First-principles data

Formula & Symmetry & Functional & Remark & Energy relative to the I4/mmm structure [meV/atom] \\
\hline
Ta2O5 & Pbam, orthorhombic & SevenNet-0+D3(BJ) (machine-learned potential) & doubtful: it relaxed to a cell whose proportions differ from the given one's by over 8% & -53.52 \\